First-principles data

| compound | symmetry | theory | remark | formation energy [eV per atom] | experiment |
|---|---|---|---|---|---|
| Sc2Ga3AlN6 | Cmmm | PET-OMat-S (machine-learned potential) | - | -0.80 | - |
| BaPd2GeAs | I4/mmm | HSE06 | doubtful: it includes the strain energy of another functional's geometry | -0.87 | - |
| Ba2N | R-3m | SOGGA | - | -0.54 | - |
| Ca2LaYGa4SiGe3 | Cm | PBEsol | - | -0.62 | - |
| Y8ON3 | C222 | SevenNet-0 (machine-learned potential) | - | -1.35 | - |
| Sc7BiO4S8 | I4mm | r²SCAN+D3(BJ) | - | -2.45 | - |
| FeZn | P4/mmm | PET-OMat-S (machine-learned potential) | - | 0.00 | - |
| VTeI | P2_1/m | PET-OMat-S+D3(BJ) (machine-learned potential) | - | -0.50 | - |
| WRu2Zn | Fm-3m | r²SCAN-L | doubtful: it includes the strain energy of another functional's geometry | -0.14 | - |
| YPtNi | P-62m | PET-OMat-S (machine-learned potential) | - | -0.81 | - |
| ordered SrMo1.5W0.5S6 | C2 | mBEEF | doubtful: it includes the strain energy of another functional's geometry | -0.85 | - |
| K2CdSnS4 | I-42m | SevenNet-l3i5 (machine-learned potential) | - | -0.86 | - |
| Zr3Pt2Ni | P21/m | MACE-MPA-0 (machine-learned potential) | - | -0.86 | - |
| Ni2Al | Pnma | PET-OMat-S (machine-learned potential) | - | -0.52 | - |
| cubic Cs2HfBr6 | - | rMS-RPBEl | doubtful: it includes the strain energy of another functional's geometry | -1.69 | formation enthalpy = -1793 kJ/mol, or -2.065 eV/atom (298 K) |
| ErCo2Ge2 | I4/mmm | PBEsol | - | -0.65 | - |
| V3Te2 | I4/mmm | r²SCAN+D3(BJ) | - | -0.23 | - |
| ordered Hf0.25Zr0.75Sb0.5P0.5 | P3m1 | PET-OMat-S (machine-learned potential) | - | -1.10 | - |
| Sc4PdAg3 | P4/mmm | HSE06 | doubtful: it includes the strain energy of another functional's geometry | -0.47 | - |
| Re2WNi12 | I4/m | r²SCAN-L | doubtful: it includes the strain energy of another functional's geometry | -0.05 | - |
| TlHCl2 | P2_1/m | PBEsol | doubtful: it includes the strain energy of another functional's geometry | -0.77 | - |
| MgBeHg6S8 | F-43m | PBEsol | doubtful: two programs disagree under PBEsol | -0.40 | - |
| Ti3Ga2N | P4132 | r²SCAN+rVV10 | doubtful: it includes the strain energy of another functional's geometry | -1.06 | - |
| NiCuAl3 | R3m | SevenNet-0 (machine-learned potential) | - | -0.25 | - |